formula  symmetry  system  theory  result  experiment
C4H8N12S6  P21/c, No. 14  -  rVV10  first-shell ⟨d⟩ at the S site 1.711 Å  -
YCr2Ge2  I4/mmm, No. 139  -  mBEEF  electronic density of states near the Fermi level (within about 0.2 eV) 0.384 states/eV per atom; largest local spin magnetic moment μ_spin 3.458 μB  -
lead metasilicate (PbSiO3)  Pmmn, No. 59  -  hybrid DFT (HSE06)  lowest photon energy hν with α ≥ 10 μm⁻¹ 5.270 eV; reflectivity R(λ = 589 nm) 11.68 %; n(589 nm) 2.038; k (589 nm) 0.000; n(193 nm) 2.664; k (193 nm) 1.055  PbSiO3 (monoclinic): refractive index = 1.961 (at 589 nm, single value)
C10H12N2O8Se2  P-1, No. 2  cell parameters taken from C10H12N2O8S2  rVV10  electron band mass 4.31 mₑ  -